Calculated properties

When an O vacancy with added S near the interface of amorphous La2O3 on amorphous SiO2 (0.5 Å into the amorphous La2O3 from interface 1) is calculated with HISS (remark: one site in one model; a metastable level in HSE06; includes a wider rearrangement of the stack; its depth differs with its charge; the same calculation in HSE06 missed its lab check), the -1/-2 CTL referenced to the VBM of amorphous La2O3 is 3.58 eV.